{"formula": "UTl3", "sg": "Pm-3m", "case": "Y substituting for U, 1 in 8", "xc": "r²SCAN", "electronic DOS in a window of about ±0.4 eV centered on the Fermi energy [states/eV per atom]": 0.758, "spin polarization around the Fermi energy [%]": 5.81, "net μ_spin per cell [μ_B]": 0.782, "largest on-site spin moment [μ_B]": 2.689}
{"formula": "K₃B₆O₁₀Br", "sg": "R3m", "case": "Na on the K site, sublattice concentration 1/6", "xc": "TASK", "calculated max. energy gap near E_F [eV]": 8.446, "calculated gap between the highest occupied and lowest unoccupied levels [eV]": 8.446}
{"formula": "Y2Sc2BiTe3", "sg": "Cmmm", "xc": "AM05", "electronic DOS in a window of about ±0.4 eV centered on the Fermi energy [states/eV per atom]": 0.673}
{"formula": "Hf₆PtTe₂(10-10) surface", "sg": "P-62m", "case": "thickness t = 19.8 Å", "xc": "r²SCAN", "nearest-neighbor distance averaged over all atoms [angstrom]": 2.820, "vertical distance between the film's topmost and bottommost nuclei [angstrom]": 18.10, "shortest interatomic distance [angstrom]": 2.608}
{"formula": "gadolinium monosilicide(010) surface", "sg": "Pnma", "case": "thickness t = 5.8 Å", "xc": "GGA-PBEsol", "nearest-neighbor distance averaged over all atoms [angstrom]": 2.691, "vertical distance between the film's topmost and bottommost nuclei [angstrom]": 3.939, "shortest interatomic distance [angstrom]": 2.391}
{"formula": "Mg₃Ag₂Al₇", "sg": "R-3m", "xc": "r²SCAN", "electronic DOS in a window of about ±0.4 eV centered on the Fermi energy [states/eV per atom]": 0.316}
{"formula": "Li₂Ba₂PSb(11-20) surface", "sg": "P-6m2", "case": "thickness t = 4.7 Å", "xc": "HSE", "calculated band-gap energy [eV]": 1.20}
{"formula": "Ta5Ru6Pt", "sg": "C2/m", "case": "neutral Ta vacancy (site 2 of 3), 24-atom cell", "xc": "HSE", "electronic DOS in a window of about ±0.4 eV centered on the Fermi energy [states/eV per atom]": 0.428}